Computed values

Task: estimate the DFT-r2SCAN result for the (001) face of CuV3O8 (P-1) (half a layer of Cu termination above O, from the bulk band edges).
Answer: ionization energy 6.47 eV

Q: What does DFT-HSE06 give for the (100) surface of BiMg2VO6 (Pnma) (ending in O over O and V, from the bulk band edges)?
A: The ionization energy is 9.05 eV.

Task: estimate the DFT-HSE06 result for the (001) face of ordered Cd0.2Zn0.8Se (I-4m2) (half a layer of Zn termination above Se and Cd, from the bulk band edges).
Answer: ionization energy 5.86 eV

Q: What does DFT-r2SCAN give for the (121) surface of SrAu2O4 (I41/a) (ending in O over O and Sr, from the bulk band edges)?
A: The ionization energy is 5.88 eV.

Q: What does DFT-HSE06 give for the (105) face of Ag3Ga2AlSe6 (I-4) (Ag termination above Se, Ag, AlSe, Se, GaSe, Ag, Se, Ag and AlSe, from the bulk band edges)?
A: The ionization energy is 6.05 eV.

Q: What does r2SCAN+rVV10 give for the (101) surface of anti-Ruddlesden-Popper Sr4P2O (I4/mmm) (ending in half a plane of SrO over Sr, from the bulk band edges)?
A: The ionization energy is 2.54 eV.

Q: What does DFT-HSE06 give for the (010) face of Ca7NbSi2N9 (P2_1/m) (half a layer of Ca termination above Ca, half a layer of Ca and 2 N, from the bulk band edges) (remark: The ionisation energy lies outside the usual range, so it may be wrong)?
A: The ionization energy is 1.84 eV.

Q: What does DFT-HSE06 give for the (101) face of alpha-cristobalite GeO2 (P4_12_12) (O termination above O and Ge, from the bulk band edges)?
A: The ionization energy is 9.65 eV.

Task: estimate the DFT-r2SCAN result for the (101) surface of Ti2Pd2InBi (I-42d) (ending in Pd over TiBi, Pd and TiIn, from the bulk band edges).
Answer: ionization energy 4.26 eV

Task: estimate the DFT-r2SCAN result for the (010) surface of Y2As4O9 (P-1) (ending in O over Y, from the bulk band edges).
Answer: ionization energy 6.01 eV

Task: estimate the DFT-HSE06 result for the (100) face of SrVO2(PO4) (P2_1/c) (O termination above O and VP, from the bulk band edges).
Answer: ionization energy 9.38 eV

Task: estimate the DFT-HSE06 result for the (10-10) face of Tb3WO6(BO3) (P6_3) (O termination above O and O, from the bulk band edges) (remark: 4f levels left out).
Answer: ionization energy 8.19 eV

Task: estimate the r2SCAN+U result for the (10-1) face of SrMgCo2F8 (P2/m) (F termination above F and 2 F, from the bulk band edges).
Answer: ionization energy 6.76 eV

Q: What does r2SCAN+U give for the (11-3) face of Y2CuFeO6 (P2_1/c) (O termination above 3 O, from the bulk band edges)?
A: The ionization energy is 6.24 eV.

Q: What does DFT-r2SCAN give for the (100) surface of Cu2SiSeS2 (Imm2) (ending in Cu2SiSeS2 over Cu2SiSeS2, from the bulk band edges)?
A: The ionization energy is 5.03 eV.

Q: What does r2SCAN+rVV10 give for the (021) face of Cu2SiTe3 (Cc) (Te termination above Cu, Te and Si, from the bulk band edges)?
A: The ionization energy is 4.41 eV.

Task: estimate the DFT-r2SCAN result for the (100) surface of LaNiSb (F-43m) (ending in Ni over LaSb, from the bulk band edges).
Answer: ionization energy 3.92 eV

Task: estimate the DFT-HSE06 result for the (010) face of Al2O3 (Pna2_1) (O termination above half a layer of O and Al, from the bulk band edges).
Answer: ionization energy 9.13 eV

Task: estimate the r2SCAN+U result for the (110) face of clinopyroxene CaCoSi2O6 (O (out of SiO2) termination above SiO (out of SiO2) and O, from the bulk band edges).
Answer: ionization energy 7.18 eV

Task: estimate the DFT-r2SCAN result for the (001) face of Cu2In2Se3S (C2) (Cu termination above Se, from the bulk band edges).
Answer: ionization energy 5.06 eV

Q: What does DFT-HSE06 give for the (001) surface of Cu2CdSiSe3S (Cm) (ending in half a plane of Cu over 2 Se, from the bulk band edges)?
A: The ionization energy is 5.29 eV.

Task: estimate the DFT-HSE06 result for the (11-1) face of MoSi2O6 (C2/c) (O termination above Si, from the bulk band edges).
Answer: ionization energy 7.54 eV

Task: estimate the DFT-HSE06 result for the (11-1) face of Cu2Al2Te3S (C2) (CuAlTeS termination above Al, from the bulk band edges).
Answer: ionization energy 5.54 eV

Q: What does r2SCAN+U give for the (001) face of CaNiCoF6 (P4_2nm) (2 F termination above Ni, from the bulk band edges)?
A: The ionization energy is 6.74 eV.